Simulation summary

Formula & Symmetry & System & Functional & E_form [eV] \\
\hline
ordered Cs2.5K0.5Bi & P-6m2, #187 & V_Cs^{0} (next to 4 Bi and 7 Cs), 32-atom cell, chemical potentials of the pure elements & PBEsol & 0.83 \\